Calculated properties

reaction Ru(chd)(CO)3* → Ru(cyclo[CH2CHCHCHCHCH])(CO)3* + H* on Al-terminated RuAl(100) precovered with 14.9 Al per nm², 1.61 nm² cell, chd: 1,3-cyclohexadiene by harmonic transition-state theory on optB88-vdW//rev-vdW-DF2 (remark: the same calculation in rev-vdW-DF2 missed its lab check on clean surfaces' barriers; the layer is metastable; may be too fast, as any rise to the separated fragments isn't counted) → log₁₀ of the surface reaction probability per collision from the gas phase at 300 °C -7.9
reaction Ru(C2H5)Cp(CO)2* → Ru(C2H5)(CO)2* + (Cp)* on Ru(10-15) precovered with 4.1 C2H5 per nm², cell cross-section 1.69 nm^2 by harmonic transition-state theory on optB88-vdW//rev-vdW-DF2 (remark: the same calculation in rev-vdW-DF2 missed its lab check on clean surfaces' barriers; the barrier may be far too high, as the path may not begin at the reactant's lowest pose; the saddle has no imaginary mode on a rigid slab; any barrier to entering the layer is left out; DFT didn't follow the whole path; may be too fast, as any rise to the separated fragments isn't counted) → log10 of the reactive sticking probability at 300 °C, assuming no blocking by the layer 0.0
reaction Rh(EtCp)(cod)* → Rh(EtCp)* + cod* on Rh(211) precovered with 1.1 (EtCp) per nm², 1.78 nm² cell, cod: 1,5-cyclooctadiene by harmonic transition-state theory on optB88-vdW//rev-vdW-DF2 (remark: the same calculation in rev-vdW-DF2 missed its lab check on clean surfaces' barriers; DFT didn't follow the whole path; may be too fast, as any rise to the separated fragments isn't counted) → log10 of the reactive sticking probability at 300 °C, assuming no blocking by the layer 0.0
BH<sub>3</sub>* → BH<sub>2</sub>* + H* on Ir(211) precovered with 14.6 F/nm², cell cross-section 1.09 nm^2 by harmonic transition-state theory on r²SCAN+rVV10//rev-vdW-DF2 (remark: the same calculation in rev-vdW-DF2 missed its lab check on clean surfaces' barriers; the layer has a lower arrangement that the search missed; the barrier may be far too high, as the path may not begin at the reactant's lowest pose; the saddle has no imaginary mode on a rigid slab; the layer rearranges into a higher form than its reference, and a lower one may exist; any barrier to entering the layer is left out; the saddle is mainly another motion than the bond's breaking) → log10 of the reactive sticking probability at 300 °C, assuming no blocking by the layer 0.0
the reaction MoCp2Cl2* → MoCp2Cl* + Cl* on Mo(110) precovered with 1.7 (Cp) per nm², 1.75 nm² cell by harmonic transition-state theory on RPBE//rev-vdW-DF2 (remark: the path may rise further; any barrier to entering the layer is left out; only an estimate, as no saddle converged; may be too fast, as any rise to the separated fragments isn't counted; further bonds break past the saddle) → log10 of the reactive sticking probability at 300 °C, assuming no blocking by the layer -7.6
reaction MoH2Cp2* → MoH2(cyclo[CCHCHCHCH])(Cp)* + H* on Si-terminated tetragonal MoSi2(112) precovered with 7.3 H per nm², cell cross-section 1.65 nm^2 by harmonic transition-state theory on r²SCAN+rVV10//rev-vdW-DF2 (remark: the same calculation in rev-vdW-DF2 missed its lab check on clean surfaces' barriers; may be too fast, as any rise to the separated fragments isn't counted) → log10 of the reactive sticking probability at 300 °C, assuming no blocking by the layer -1.5
elementary step IrCl(CO)<sub>3</sub>* → Ir(CO)<sub>3</sub>* + Cl* on IrAl(110) (Al/Ir termination, Ir precoverage 15.6 nm⁻²), cell cross-section 1.02 nm^2 by harmonic transition-state theory on optB88-vdW//rev-vdW-DF2 (remark: the same calculation in rev-vdW-DF2 missed its lab check on clean surfaces' barriers; may be too fast, as any rise to the separated fragments isn't counted) → log₁₀ of the surface reaction probability per collision from the gas phase at 300 °C 0.0
SiH<sub>3</sub>Cl* → SiH<sub>2</sub>Cl* + H* on O-precovered, Si-terminated Mo<sub>3</sub>Si(110) (17.0 O/nm²), cell cross-section 1.35 nm^2 by harmonic transition-state theory on rev-vdW-DF2 (remark: this method missed its lab check on clean surfaces' barriers; the layer has a lower arrangement that the search missed; the surface itself rearranges; counts from the reactant's rearranged layer; the top may be too high, as its layer is in a higher form than the reactant's; the search may have missed a lower arrangement of the layer; may include a further rebuilding of the surface; only an estimate, as no saddle converged) → log10 of the reactive sticking probability at 300 °C, assuming no blocking by the layer -38.9